Relaxed structures from a DFT study of Si2Cl6 adsorbed on Si-terminated tetragonal MoSi2(112) precovered with 3.2 PF3 per nm²

They can include metastable forms and reference structures, such as a clean host or a free molecule. Learned potentials proposed many of the starting structures, and made any amorphous part.

A slab (F12Mo24P4Si60), relaxed in rev-vdW-DF2 with the first 48 atoms held:
100
Lattice="12.8556 0 0 -3.222 9.6417 0 0 0 25" pbc="T T F"
Si 3.178 3.18 6
Si 9.606 3.18 6
Si -0.039 6.394 6
Si 6.389 6.394 6
Si 3.172 9.608 6
Si 9.6 9.608 6
Si 5.609 2.397 6.673
Si 12.036 2.397 6.673
Si 2.392 5.611 6.673
Si 8.82 5.611 6.673
Si -0.825 8.825 6.673
Si 5.603 8.825 6.673
Mo 1.581 1.583 7.321
Mo 8.009 1.583 7.321
Mo 4.793 4.797 7.321
Mo 11.22 4.797 7.321
Mo 1.576 8.011 7.321
Mo 8.004 8.011 7.321
Si 3.982 0.769 7.968
Si 10.41 0.769 7.968
Si 0.765 3.983 7.968
Si 7.193 3.983 7.968
Si 3.977 7.197 7.968
Si 10.404 7.197 7.968
Si 3.196 3.199 8.641
Si 9.624 3.199 8.641
Si -0.02 6.413 8.641
Si 6.407 6.413 8.641
Si 3.191 9.627 8.641
Si 9.619 9.627 8.641
Mo 5.597 2.385 9.289
Mo 12.024 2.385 9.289
Mo 2.38 5.599 9.289
Mo 8.808 5.599 9.289
Mo -0.836 8.813 9.289
Mo 5.591 8.813 9.289
Si 1.57 1.571 9.937
Si 7.997 1.571 9.937
Si 4.781 4.785 9.937
Si 11.209 4.785 9.937
Si 1.564 7.999 9.937
Si 7.992 7.999 9.937
Si 4 0.787 10.609
Si 10.428 0.787 10.609
Si 0.784 4.001 10.609
Si 7.212 4.001 10.609
Si 3.995 7.215 10.609
Si 10.423 7.215 10.609
Mo 9.631 3.154 11.264
Mo 0 6.369 11.299
Mo 3.183 9.579 11.268
Mo 12.805 0.011 11.358
Mo 3.167 3.215 11.362
Mo 6.371 6.441 11.366
Si 11.963 2.475 11.787
Si 2.339 5.667 11.782
Si -0.817 8.791 11.836
Si 5.527 8.915 11.783
Si 5.64 2.337 11.97
Si 8.845 5.54 11.97
Si 8.169 7.921 12.53
Si 1.729 1.517 12.552
Si 4.96 4.719 12.556
Si 1.61 7.982 12.67
Si 7.994 1.551 12.785
Si 11.205 4.767 12.768
Mo 4.031 0.723 13.128
Mo 7.271 3.941 13.121
Mo -2.359 7.181 13.124
Mo 10.432 0.808 13.325
Mo 0.813 4.006 13.338
Mo 3.992 7.255 13.326
Si 9.586 3.188 13.834
Si 3.128 9.628 13.842
Si -0.061 6.337 13.862
Si 6.224 8.254 13.94
Si -0.217 1.849 13.962
Si 3.012 5.086 13.972
Si 3.258 2.835 14.058
Si 6.433 5.998 14.13
Si 9.597 9.235 14.079
Si -0.475 8.608 14.352
Si 9.277 5.426 14.684
Si 6.159 2.2 14.753
P 10.206 0.886 15.666
P 0.614 4.047 15.681
P 3.763 7.362 15.657
F 2.353 7.659 16.328
F 8.843 1.29 16.359
F -0.768 4.383 16.374
F 11.129 1.849 16.535
F 4.578 8.41 16.529
F 0.965 2.762 16.56
F 1.489 5.048 16.558
F 4.133 6.109 16.572
F 7.276 9.235 16.554
P -0.771 8.44 16.727
F -2.063 9.133 17.288
F 0.312 9.24 17.523
F -0.8 7.106 17.551

A slab (F12Mo24P4Si60), relaxed in rev-vdW-DF2 with the first 48 atoms held:
100
Lattice="12.8556 0 0 -3.222 9.6417 0 0 0 25" pbc="T T F"
Si 3.178 3.18 6
Si 9.606 3.18 6
Si -0.039 6.394 6
Si 6.389 6.394 6
Si 3.172 9.608 6
Si 9.6 9.608 6
Si 5.609 2.397 6.673
Si 12.036 2.397 6.673
Si 2.392 5.611 6.673
Si 8.82 5.611 6.673
Si -0.825 8.825 6.673
Si 5.603 8.825 6.673
Mo 1.581 1.583 7.321
Mo 8.009 1.583 7.321
Mo 4.793 4.797 7.321
Mo 11.22 4.797 7.321
Mo 1.576 8.011 7.321
Mo 8.004 8.011 7.321
Si 3.982 0.769 7.968
Si 10.41 0.769 7.968
Si 0.765 3.983 7.968
Si 7.193 3.983 7.968
Si 3.977 7.197 7.968
Si 10.404 7.197 7.968
Si 3.196 3.199 8.641
Si 9.624 3.199 8.641
Si -0.02 6.413 8.641
Si 6.407 6.413 8.641
Si 3.191 9.627 8.641
Si 9.619 9.627 8.641
Mo 5.597 2.385 9.289
Mo 12.024 2.385 9.289
Mo 2.38 5.599 9.289
Mo 8.808 5.599 9.289
Mo -0.836 8.813 9.289
Mo 5.591 8.813 9.289
Si 1.57 1.571 9.937
Si 7.997 1.571 9.937
Si 4.781 4.785 9.937
Si 11.209 4.785 9.937
Si 1.564 7.999 9.937
Si 7.992 7.999 9.937
Si 4 0.787 10.609
Si 10.428 0.787 10.609
Si 0.784 4.001 10.609
Si 7.212 4.001 10.609
Si 3.995 7.215 10.609
Si 10.423 7.215 10.609
Mo 3.188 3.194 11.266
Mo 9.617 3.191 11.29
Mo -0.023 6.398 11.264
Mo 6.394 6.408 11.302
Mo 3.189 9.609 11.294
Mo 9.611 9.608 11.278
Si 5.596 2.411 11.827
Si 12.037 2.392 11.817
Si 8.813 5.613 11.827
Si -0.82 8.823 11.848
Si 2.397 5.6 11.943
Si 5.575 8.831 11.854
Si 8.068 7.997 12.642
Si 1.597 1.567 12.712
Si 8.039 1.573 12.676
Si 4.77 4.78 12.747
Si 11.25 4.787 12.668
Si 1.582 7.97 12.731
Mo 0.776 3.988 13.123
Mo 4.005 0.799 13.173
Mo 10.47 0.82 13.177
Mo 7.226 3.997 13.164
Mo -2.401 7.225 13.181
Mo 4.037 7.258 13.28
Si 3.22 3.142 13.858
Si 9.593 3.093 13.907
Si 0.007 6.328 13.861
Si 6.447 6.274 13.893
Si 9.619 9.546 13.881
Si 3.169 9.575 13.862
Si 5.872 2.242 14.343
Si -0.571 2.26 14.322
Si 9.138 5.402 14.303
Si 6.102 8.608 14.269
Si -0.569 8.691 14.314
Si 2.406 5.347 14.558
P 3.81 6.974 15.692
F 4.848 8.117 16.394
P -0.193 1.708 16.581
P 8.864 5.464 16.648
F 4.477 5.846 16.613
F 2.624 7.509 16.615
P 5.785 1.828 16.655
F 1.326 1.816 16.976
F 8.218 6.786 17.192
F 12.288 0.36 17.313
F 4.962 0.647 17.276
F 7.18 1.578 17.327
F 10.229 5.501 17.426
F 8.098 4.408 17.534
F -0.788 2.719 17.638
F 5.27 3.009 17.551

A slab (F12Mo24P4Si60), relaxed in rev-vdW-DF2 with the first 48 atoms held:
100
Lattice="12.8556 0 0 -3.222 9.6417 0 0 0 25" pbc="T T F"
Si 3.178 3.18 6
Si 9.606 3.18 6
Si -0.039 6.394 6
Si 6.389 6.394 6
Si 3.172 9.608 6
Si 9.6 9.608 6
Si 5.609 2.397 6.673
Si 12.036 2.397 6.673
Si 2.392 5.611 6.673
Si 8.82 5.611 6.673
Si -0.825 8.825 6.673
Si 5.603 8.825 6.673
Mo 1.581 1.583 7.321
Mo 8.009 1.583 7.321
Mo 4.793 4.797 7.321
Mo 11.22 4.797 7.321
Mo 1.576 8.011 7.321
Mo 8.004 8.011 7.321
Si 3.982 0.769 7.968
Si 10.41 0.769 7.968
Si 0.765 3.983 7.968
Si 7.193 3.983 7.968
Si 3.977 7.197 7.968
Si 10.404 7.197 7.968
Si 3.196 3.199 8.641
Si 9.624 3.199 8.641
Si -0.02 6.413 8.641
Si 6.407 6.413 8.641
Si 3.191 9.627 8.641
Si 9.619 9.627 8.641
Mo 5.597 2.385 9.289
Mo 12.024 2.385 9.289
Mo 2.38 5.599 9.289
Mo 8.808 5.599 9.289
Mo -0.836 8.813 9.289
Mo 5.591 8.813 9.289
Si 1.57 1.571 9.937
Si 7.997 1.571 9.937
Si 4.781 4.785 9.937
Si 11.209 4.785 9.937
Si 1.564 7.999 9.937
Si 7.992 7.999 9.937
Si 4 0.787 10.609
Si 10.428 0.787 10.609
Si 0.784 4.001 10.609
Si 7.212 4.001 10.609
Si 3.995 7.215 10.609
Si 10.423 7.215 10.609
Mo 3.182 3.195 11.261
Mo 9.61 3.195 11.261
Mo -0.031 6.407 11.298
Mo 6.396 6.407 11.298
Mo 3.19 9.597 11.29
Mo 9.617 9.597 11.29
Si 5.604 2.41 11.818
Si 12.032 2.41 11.818
Si -0.846 8.834 11.855
Si 5.582 8.834 11.855
Si 2.403 5.592 11.955
Si 8.83 5.592 11.955
Si 1.642 7.981 12.645
Si 8.07 7.981 12.645
Si 1.612 1.574 12.704
Si 8.04 1.574 12.704
Si 4.764 4.777 12.742
Si 11.192 4.778 12.742
Mo 0.781 3.989 13.129
Mo 7.209 3.989 13.129
Mo 4.039 0.823 13.16
Mo 10.467 0.823 13.16
Mo -2.387 7.261 13.293
Mo 4.041 7.261 13.293
Si 3.221 3.117 13.855
Si 9.649 3.118 13.855
Si 0.014 6.274 13.883
Si 6.441 6.274 13.883
Si 3.186 9.585 13.863
Si 9.614 9.585 13.863
Si -0.554 2.253 14.337
Si 5.873 2.253 14.337
Si -0.296 8.61 14.269
Si 6.132 8.61 14.269
Si 2.499 5.282 14.567
Si 8.926 5.282 14.568
P 3.8 7.014 15.712
P 10.229 7.014 15.712
F -1.675 8.194 16.423
F 4.751 8.195 16.424
P -0.262 1.876 16.642
P 6.164 1.876 16.642
F -1.938 5.912 16.641
F 4.488 5.913 16.642
F 2.552 7.478 16.586
F 8.982 7.478 16.587
F 1.254 1.869 17.044
F 7.679 1.871 17.046
F 5.633 0.664 17.485
F 12.063 0.664 17.485
F -0.764 3.058 17.545
F 5.66 3.058 17.544

A slab (F12Mo24P4Si60), relaxed in rev-vdW-DF2 with the first 48 atoms held:
100
Lattice="12.8556 0 0 -3.222 9.6417 0 0 0 25" pbc="T T F"
Si 3.178 3.18 6
Si 9.606 3.18 6
Si -0.039 6.394 6
Si 6.389 6.394 6
Si 3.172 9.608 6
Si 9.6 9.608 6
Si 5.609 2.397 6.673
Si 12.036 2.397 6.673
Si 2.392 5.611 6.673
Si 8.82 5.611 6.673
Si -0.825 8.825 6.673
Si 5.603 8.825 6.673
Mo 1.581 1.583 7.321
Mo 8.009 1.583 7.321
Mo 4.793 4.797 7.321
Mo 11.22 4.797 7.321
Mo 1.576 8.011 7.321
Mo 8.004 8.011 7.321
Si 3.982 0.769 7.968
Si 10.41 0.769 7.968
Si 0.765 3.983 7.968
Si 7.193 3.983 7.968
Si 3.977 7.197 7.968
Si 10.404 7.197 7.968
Si 3.196 3.199 8.641
Si 9.624 3.199 8.641
Si -0.02 6.413 8.641
Si 6.407 6.413 8.641
Si 3.191 9.627 8.641
Si 9.619 9.627 8.641
Mo 5.597 2.385 9.289
Mo 12.024 2.385 9.289
Mo 2.38 5.599 9.289
Mo 8.808 5.599 9.289
Mo -0.836 8.813 9.289
Mo 5.591 8.813 9.289
Si 1.57 1.571 9.937
Si 7.997 1.571 9.937
Si 4.781 4.785 9.937
Si 11.209 4.785 9.937
Si 1.564 7.999 9.937
Si 7.992 7.999 9.937
Si 4 0.787 10.609
Si 10.428 0.787 10.609
Si 0.784 4.001 10.609
Si 7.212 4.001 10.609
Si 3.995 7.215 10.609
Si 10.423 7.215 10.609
Mo 3.18 3.191 11.266
Mo 9.626 3.158 11.284
Mo -0.013 6.4 11.285
Mo 6.39 6.423 11.34
Mo 3.189 9.603 11.293
Mo 9.587 9.623 11.307
Si 5.604 2.409 11.823
Si -0.821 8.819 11.833
Si 5.531 8.86 11.799
Si 12.02 2.426 11.863
Si 2.403 5.601 11.928
Si 8.833 5.582 11.905
Si 1.65 1.562 12.628
Si 8.134 7.968 12.597
Si 8.035 1.565 12.704
Si 4.751 4.755 12.715
Si 11.244 4.778 12.722
Si 1.601 7.986 12.661
Mo 0.816 4.016 13.138
Mo 7.233 3.976 13.149
Mo 4.02 0.791 13.16
Mo -2.385 7.22 13.168
Mo 4.006 7.236 13.281
Mo 10.475 0.869 13.359
Si 9.599 3.219 13.833
Si 3.246 3.112 13.867
Si -0.021 6.312 13.882
Si -3.166 9.482 13.908
Si 3.151 9.548 13.874
Si 6.388 6.115 13.979
Si 6.158 8.386 14.04
Si -0.208 2.17 14.306
Si 5.905 2.202 14.329
Si -0.459 8.621 14.337
Si 2.489 5.314 14.536
Si 9.139 5.486 14.459
P 10.203 0.999 15.697
P 3.791 6.977 15.713
F 8.76 1.162 16.343
F 4.757 8.11 16.426
F 10.88 2.139 16.591
F 2.541 7.467 16.587
F 7.468 9.438 16.62
P 5.715 2.07 16.706
F 4.441 5.845 16.651
P -0.896 8.273 16.675
F 4.345 2.531 17.318
F -0.97 6.832 17.293
F -2.208 8.898 17.274
F 5.947 0.75 17.517
F 6.682 3.037 17.466
F 0.152 8.926 17.645

A slab (Cl6F12Mo24P4Si62), relaxed in rev-vdW-DF2 with the first 48 atoms held:
108
Lattice="12.8556 0 0 -3.222 9.6417 0 0 0 27.5" pbc="T T F"
Si 3.178 3.18 6
Si 9.606 3.18 6
Si -0.039 6.394 6
Si 6.389 6.394 6
Si 3.172 9.608 6
Si 9.6 9.608 6
Si 5.609 2.397 6.673
Si 12.036 2.397 6.673
Si 2.392 5.611 6.673
Si 8.82 5.611 6.673
Si -0.825 8.825 6.673
Si 5.603 8.825 6.673
Mo 1.581 1.583 7.321
Mo 8.009 1.583 7.321
Mo 4.793 4.797 7.321
Mo 11.22 4.797 7.321
Mo 1.576 8.011 7.321
Mo 8.004 8.011 7.321
Si 3.982 0.769 7.968
Si 10.41 0.769 7.968
Si 0.765 3.983 7.968
Si 7.193 3.983 7.968
Si 3.977 7.197 7.968
Si 10.404 7.197 7.968
Si 3.196 3.199 8.641
Si 9.624 3.199 8.641
Si -0.02 6.413 8.641
Si 6.407 6.413 8.641
Si 3.191 9.627 8.641
Si 9.619 9.627 8.641
Mo 5.597 2.385 9.289
Mo 12.024 2.385 9.289
Mo 2.38 5.599 9.289
Mo 8.808 5.599 9.289
Mo -0.836 8.813 9.289
Mo 5.591 8.813 9.289
Si 1.57 1.571 9.937
Si 7.997 1.571 9.937
Si 4.781 4.785 9.937
Si 11.209 4.785 9.937
Si 1.564 7.999 9.937
Si 7.992 7.999 9.937
Si 4 0.787 10.609
Si 10.428 0.787 10.609
Si 0.784 4.001 10.609
Si 7.212 4.001 10.609
Si 3.995 7.215 10.609
Si 10.423 7.215 10.609
Mo 9.644 3.155 11.298
Mo -0.029 6.365 11.265
Mo 3.197 9.582 11.262
Mo 12.812 0.001 11.365
Mo 3.161 3.227 11.368
Mo 6.372 6.439 11.359
Si 11.983 2.453 11.784
Si 8.828 5.576 11.837
Si 2.317 5.699 11.786
Si 5.529 8.904 11.787
Si 5.633 2.328 11.967
Si -0.794 8.767 11.964
Si 4.958 4.707 12.53
Si 8.152 7.943 12.55
Si 1.749 1.507 12.556
Si 11.253 4.768 12.672
Si 7.995 1.554 12.768
Si 1.561 7.979 12.775
Mo 4.061 0.73 13.123
Mo 7.286 3.967 13.126
Mo 10.456 7.152 13.13
Mo 10.458 0.793 13.338
Mo 0.781 4.041 13.329
Mo 3.996 7.24 13.321
Si -0.079 6.409 13.835
Si 3.153 9.62 13.828
Si 9.584 3.126 13.861
Si 3.019 5.037 13.945
Si -0.196 1.871 13.975
Si 6.208 8.273 13.96
Si 6.379 6.016 14.089
Si 9.67 9.26 14.066
Si 3.21 2.777 14.155
Si 9.166 5.396 14.356
Si 6.052 2.212 14.67
Si -0.298 8.626 14.713
P 10.26 0.846 15.68
P 0.541 4.168 15.66
P 3.754 7.366 15.653
F -0.871 4.479 16.323
F 2.388 7.768 16.344
F 8.882 1.209 16.37
F 1.358 5.219 16.527
F 4.671 8.352 16.503
F 11.149 1.838 16.553
F 0.894 2.92 16.589
F 4.061 6.098 16.569
F 7.366 9.203 16.568
P 8.854 5.212 16.743
F 7.536 5.86 17.3
F 9.907 6.055 17.537
F 8.873 3.882 17.576
Cl 4.116 3.388 17.811
Cl 2.799 0.314 17.931
Cl 6.857 0.651 18.868
Si 3.525 1.867 19.053
Si 5.415 1.157 20.23
Cl 2.074 2.549 20.326
Cl 6.098 2.685 21.412
Cl 1.738 9.178 21.395

A slab (Cl6F12Mo24P4Si62), relaxed in rev-vdW-DF2 with the first 48 atoms held:
108
Lattice="12.8556 0 0 -3.222 9.6417 0 0 0 27.5" pbc="T T F"
Si 3.178 3.18 6
Si 9.606 3.18 6
Si -0.039 6.394 6
Si 6.389 6.394 6
Si 3.172 9.608 6
Si 9.6 9.608 6
Si 5.609 2.397 6.673
Si 12.036 2.397 6.673
Si 2.392 5.611 6.673
Si 8.82 5.611 6.673
Si -0.825 8.825 6.673
Si 5.603 8.825 6.673
Mo 1.581 1.583 7.321
Mo 8.009 1.583 7.321
Mo 4.793 4.797 7.321
Mo 11.22 4.797 7.321
Mo 1.576 8.011 7.321
Mo 8.004 8.011 7.321
Si 3.982 0.769 7.968
Si 10.41 0.769 7.968
Si 0.765 3.983 7.968
Si 7.193 3.983 7.968
Si 3.977 7.197 7.968
Si 10.404 7.197 7.968
Si 3.196 3.199 8.641
Si 9.624 3.199 8.641
Si -0.02 6.413 8.641
Si 6.407 6.413 8.641
Si 3.191 9.627 8.641
Si 9.619 9.627 8.641
Mo 5.597 2.385 9.289
Mo 12.024 2.385 9.289
Mo 2.38 5.599 9.289
Mo 8.808 5.599 9.289
Mo -0.836 8.813 9.289
Mo 5.591 8.813 9.289
Si 1.57 1.571 9.937
Si 7.997 1.571 9.937
Si 4.781 4.785 9.937
Si 11.209 4.785 9.937
Si 1.564 7.999 9.937
Si 7.992 7.999 9.937
Si 4 0.787 10.609
Si 10.428 0.787 10.609
Si 0.784 4.001 10.609
Si 7.212 4.001 10.609
Si 3.995 7.215 10.609
Si 10.423 7.215 10.609
Mo 3.193 3.19 11.287
Mo 9.608 3.197 11.264
Mo -0.039 6.405 11.309
Mo 6.409 6.402 11.278
Mo 3.179 9.609 11.277
Mo 9.621 9.604 11.296
Si 5.606 2.393 11.842
Si 12.03 2.409 11.827
Si 2.384 5.608 11.841
Si 5.597 8.834 11.824
Si 8.824 5.599 11.932
Si -0.853 8.834 11.853
Si 1.638 7.999 12.645
Si 1.614 1.575 12.683
Si 8.024 1.559 12.718
Si 4.817 4.788 12.665
Si 11.198 4.775 12.738
Si 8.027 7.988 12.687
Mo 7.206 4.003 13.144
Mo 4.044 0.819 13.173
Mo 10.443 0.799 13.156
Mo 0.798 3.992 13.163
Mo 4.013 7.22 13.164
Mo -2.399 7.261 13.3
Si 3.179 3.108 13.895
Si 9.655 3.12 13.86
Si 0.013 6.266 13.899
Si 6.4 6.339 13.871
Si 3.227 9.549 13.887
Si 9.585 9.58 13.868
Si -0.569 2.245 14.344
Si 5.852 2.293 14.316
Si 2.703 5.426 14.34
Si -0.329 8.614 14.267
Si 5.874 8.682 14.304
Si 8.888 5.328 14.51
P 10.179 7.012 15.71
F -1.754 8.174 16.475
P 12.263 1.77 16.633
P 2.041 5.118 16.648
F 10.832 5.888 16.643
F 8.906 7.446 16.576
P 5.311 8.911 16.678
F 8.526 0.805 17.026
Cl 5.571 5.246 17.022
F 0.54 4.926 17.082
F 11.636 0.455 17.22
F 0.808 1.738 17.341
F 3.932 8.506 17.322
F 2.659 3.868 17.379
Cl 4.845 1.322 17.494
F 11.534 2.814 17.558
F 2.423 6.244 17.678
F 6.276 8.404 17.812
Cl 8.488 3.91 17.929
Si 6.59 4.321 18.557
Si 5.486 2.335 19.16
Cl 6.792 1.156 20.214
Cl 6.651 5.578 20.17
Cl 3.872 2.787 20.335

A slab (Cl6F12Mo24P4Si62), relaxed in rev-vdW-DF2 with the first 48 atoms held:
108
Lattice="12.8556 0 0 -3.222 9.6417 0 0 0 27.5" pbc="T T F"
Si 3.178 3.18 6
Si 9.606 3.18 6
Si -0.039 6.394 6
Si 6.389 6.394 6
Si 3.172 9.608 6
Si 9.6 9.608 6
Si 5.609 2.397 6.673
Si 12.036 2.397 6.673
Si 2.392 5.611 6.673
Si 8.82 5.611 6.673
Si -0.825 8.825 6.673
Si 5.603 8.825 6.673
Mo 1.581 1.583 7.321
Mo 8.009 1.583 7.321
Mo 4.793 4.797 7.321
Mo 11.22 4.797 7.321
Mo 1.576 8.011 7.321
Mo 8.004 8.011 7.321
Si 3.982 0.769 7.968
Si 10.41 0.769 7.968
Si 0.765 3.983 7.968
Si 7.193 3.983 7.968
Si 3.977 7.197 7.968
Si 10.404 7.197 7.968
Si 3.196 3.199 8.641
Si 9.624 3.199 8.641
Si -0.02 6.413 8.641
Si 6.407 6.413 8.641
Si 3.191 9.627 8.641
Si 9.619 9.627 8.641
Mo 5.597 2.385 9.289
Mo 12.024 2.385 9.289
Mo 2.38 5.599 9.289
Mo 8.808 5.599 9.289
Mo -0.836 8.813 9.289
Mo 5.591 8.813 9.289
Si 1.57 1.571 9.937
Si 7.997 1.571 9.937
Si 4.781 4.785 9.937
Si 11.209 4.785 9.937
Si 1.564 7.999 9.937
Si 7.992 7.999 9.937
Si 4 0.787 10.609
Si 10.428 0.787 10.609
Si 0.784 4.001 10.609
Si 7.212 4.001 10.609
Si 3.995 7.215 10.609
Si 10.423 7.215 10.609
Mo 3.187 3.186 11.268
Mo 9.611 3.197 11.263
Mo -0.044 6.406 11.306
Mo 6.409 6.406 11.281
Mo 3.181 9.608 11.274
Mo 9.622 9.601 11.299
Si 5.607 2.398 11.845
Si 12.034 2.413 11.822
Si 5.596 8.837 11.825
Si 2.387 5.606 11.852
Si 8.823 5.598 11.933
Si -0.85 8.838 11.855
Si 1.643 7.993 12.643
Si 1.622 1.579 12.691
Si 8.02 1.562 12.725
Si 4.799 4.769 12.707
Si 11.202 4.776 12.734
Si 8.026 7.992 12.676
Mo 7.213 4.004 13.14
Mo 4.048 0.823 13.157
Mo 10.444 0.801 13.158
Mo 0.807 3.999 13.167
Mo 4.015 7.226 13.17
Mo -2.403 7.264 13.321
Si 3.215 3.114 13.882
Si 9.659 3.123 13.86
Si 0.01 6.265 13.9
Si 6.405 6.337 13.873
Si 3.226 9.563 13.882
Si 9.582 9.587 13.866
Si -0.565 2.245 14.33
Si 5.843 2.31 14.333
Si 2.702 5.442 14.311
Si -0.285 8.607 14.259
Si 5.891 8.674 14.311
Si 8.893 5.329 14.508
P 10.22 7.114 15.723
F -1.761 8.271 16.5
P -0.565 1.947 16.65
F 10.847 5.971 16.647
F 8.914 7.485 16.56
P 5.307 8.837 16.667
Cl 5.156 5.146 16.948
F 8.47 0.71 17.088
F 0.839 2.124 17.331
F 3.96 8.346 17.32
F 11.795 0.644 17.377
Cl 4.628 1.168 17.369
F 1.021 7.257 17.386
F 11.471 3.016 17.456
P 1.605 5.808 17.695
F 6.324 8.317 17.747
Cl 8.107 3.848 17.847
Si 6.202 4.238 18.474
F 0.366 5.246 18.522
F 2.517 6.215 18.937
Si 5.056 2.271 19.044
Cl 3.293 2.803 19.945
Cl 6.251 5.489 20.092
Cl 6.198 1.153 20.324

A slab (F12Mo24P4Si60), relaxed in rev-vdW-DF2 with the first 48 atoms held:
100
Lattice="12.8556 0 0 -3.222 9.6417 0 0 0 27.5" pbc="T T F"
Si 3.178 3.18 6
Si 9.606 3.18 6
Si -0.039 6.394 6
Si 6.389 6.394 6
Si 3.172 9.608 6
Si 9.6 9.608 6
Si 5.609 2.397 6.673
Si 12.036 2.397 6.673
Si 2.392 5.611 6.673
Si 8.82 5.611 6.673
Si -0.825 8.825 6.673
Si 5.603 8.825 6.673
Mo 1.581 1.583 7.321
Mo 8.009 1.583 7.321
Mo 4.793 4.797 7.321
Mo 11.22 4.797 7.321
Mo 1.576 8.011 7.321
Mo 8.004 8.011 7.321
Si 3.982 0.769 7.968
Si 10.41 0.769 7.968
Si 0.765 3.983 7.968
Si 7.193 3.983 7.968
Si 3.977 7.197 7.968
Si 10.404 7.197 7.968
Si 3.196 3.199 8.641
Si 9.624 3.199 8.641
Si -0.02 6.413 8.641
Si 6.407 6.413 8.641
Si 3.191 9.627 8.641
Si 9.619 9.627 8.641
Mo 5.597 2.385 9.289
Mo 12.024 2.385 9.289
Mo 2.38 5.599 9.289
Mo 8.808 5.599 9.289
Mo -0.836 8.813 9.289
Mo 5.591 8.813 9.289
Si 1.57 1.571 9.937
Si 7.997 1.571 9.937
Si 4.781 4.785 9.937
Si 11.209 4.785 9.937
Si 1.564 7.999 9.937
Si 7.992 7.999 9.937
Si 4 0.787 10.609
Si 10.428 0.787 10.609
Si 0.784 4.001 10.609
Si 7.212 4.001 10.609
Si 3.995 7.215 10.609
Si 10.423 7.215 10.609
Mo 3.194 3.189 11.285
Mo 9.607 3.198 11.262
Mo -0.04 6.405 11.306
Mo 6.412 6.402 11.278
Mo 3.18 9.611 11.277
Mo 9.621 9.604 11.296
Si 12.032 2.408 11.826
Si 2.384 5.608 11.825
Si 5.603 8.832 11.819
Si 5.607 2.393 11.852
Si 8.821 5.599 11.937
Si -0.854 8.836 11.854
Si 1.64 7.996 12.641
Si 1.612 1.573 12.687
Si 8.022 1.565 12.718
Si 4.815 4.789 12.67
Si 11.198 4.775 12.738
Si 8.021 7.987 12.702
Mo 4.048 0.82 13.174
Mo 10.441 0.801 13.156
Mo 0.804 3.994 13.166
Mo 7.202 3.999 13.153
Mo 4.01 7.216 13.154
Mo -2.399 7.255 13.3
Si 3.179 3.105 13.892
Si 9.656 3.134 13.859
Si 0.013 6.264 13.898
Si 6.401 6.356 13.877
Si 3.228 9.548 13.88
Si 9.582 9.577 13.87
Si -0.577 2.252 14.343
Si 5.83 2.302 14.341
Si 2.696 5.417 14.307
Si -0.312 8.602 14.261
Si 5.816 8.726 14.305
Si 8.862 5.349 14.528
P 10.243 7.007 15.711
F -1.632 8.131 16.457
P -0.433 1.772 16.625
F 10.876 5.854 16.623
F 9.007 7.484 16.601
P 5.222 8.95 16.628
P 2.619 5.264 16.652
F 8.524 0.804 17.106
F 0.996 1.446 17.18
F 3.822 8.567 17.247
F 11.594 0.619 17.302
F 4.025 5.524 17.311
F 1.778 6.362 17.395
F 2.187 3.997 17.481
F -0.812 2.955 17.59
F 6.156 8.28 17.701
